Calculated properties

With DFT-r2SCAN, we obtain for Ho8Mg5Ni6 in P4/mbm a K0 of 56 GPa.